Simulation summary

According to r2SCAN+rVV10, amorphous HfO2, initial OH coverage 6.7 nm⁻², adsorbed HF amount 5.0 nm⁻² (simulation cell with a 1.20 nm² cross-section parallel to the surface) (remark: a rebuilt layer, which a real surface needn't reach; one patch of a glass that a learned potential made) has a q_Hf from Bader analysis before modification, averaged over surface Hf that will bond to 1 added F of 2.70 e, an average Bader charge on surface Hf atoms with 1 added F, after surface modification of 2.75 e, an average initial length of the Hf–O back bonds left unbroken by the modification, for surface Hf atoms that bond to 1 added F of 2.112 Å and a mean d(Hf–O) of intact back bonds, post-modification, surface Hf with 1 added F of 2.124 Å.

At the r2SCAN+rVV10 level, initially bare β-Si3N4(10-10), after replacing 4.5 N per nm² by 3 Cl each (1.32 nm² cell) (remark: a rebuilt layer, which a real surface needn't reach) shows a ⟨q_Bader⟩ before modification, lifted surface Si bonded to 2 added Cl of 3.14 e, a mean Bader charge of lifted surface Si bonded to 2 Cl from the added atoms, after modification of 3.12 e, an average pre-modification Si–N bond distance over the unbroken backbonds of lifted surface Si coordinated to 2 added Cl of 1.699 Å and a mean bond length after surface treatment for the retained back bonds to nitrogen of a lifted surface silicon atom binding 2 added Cl of 1.746 Å.

According to r2SCAN+rVV10, silanol-terminated alpha-quartz SiO2 (0001) surface (9.7 geminal OH/nm²) after a HF uptake of 1.4 molecules/nm² (simulation cell with a 1.44 nm² cross-section parallel to the surface) has a ⟨q_Bader⟩ before modification, lifted surface O bonded to 1 added H of -1.50 e and a mean Bader charge of lifted surface O bonded to 1 H from the added atoms, after modification of -1.19 e.

At the r2SCAN+rVV10 level, initially bare α-Al2O3(0001), after adsorbing 15.3 HF per nm² (1.37 nm² cell) (remark: a rebuilt layer, which a real surface needn't reach) shows a ⟨q_Bader⟩ before modification, lifted surface Al bonded to 3 added F of 2.59 e, a mean Bader charge of lifted surface Al bonded to 3 F from the added atoms, after modification of 2.62 e, an average pre-modification Al–O bond distance over the unbroken backbonds of lifted surface Al coordinated to 3 added F of 1.798 Å and a mean bond length after surface treatment for the retained back bonds to oxygen of a lifted surface aluminum atom binding 3 added F of 1.843 Å.

At the r2SCAN+rVV10 level, AlN(10-10), with one NH2 on each top Al and one H on each top N, after replacing 6.5 NH2 per nm² by F (simulation cell with a 0.93 nm² cross-section parallel to the surface) shows a q_Al from Bader analysis before modification, averaged over surface Al that will bond to 1 added F of 2.51 e, an average Bader charge on surface Al atoms with 1 added F, after surface modification of 2.53 e, an average initial length of the Al–N back bonds left unbroken by the modification, for surface Al atoms that bond to 1 added F of 1.898 Å and a mean d(Al–N) of intact back bonds, post-modification, surface Al with 1 added F of 1.889 Å.